DFT results

Compound & Symmetry & Theory & Result \\
\hline
Cl$_6$PbRbRh & P312 & r²SCAN+rVV10 shifted to the HSE06 gap & refractive index at 589 nm (E ⊥ c) 1.94; index of refraction along c at a wavelength of 589 nm 1.87 \\
AcCoO$_6$Rh & P312 & r²SCAN+U shifted to the HSE06 gap & refractive index at 589 nm (E ⊥ c) 1.47; index of refraction along c at a wavelength of 589 nm 0.94 \\
K2CeHo2S6 & C2/m & r²SCAN+rVV10 shifted to the HSE06 gap & RI (λ = 589 nm, ⊥ ab plane) 2.14; n (E ∥ a, λ = 589 nm) 2.44; index of refraction along b at a wavelength of 589 nm 2.45 \\
C$_{18}$H$_{10}$Cl$_2$O$_2$ & P-1 & r²SCAN+rVV10 shifted to the HSE06 gap & index of refraction at 589 nm along a principal axis tilted 26° from a 1.81; refractive index at 589 nm at 35° to the c axis 1.90; 589 nm refractive index along an indicatrix axis inclined at 38° to b 2.21 \\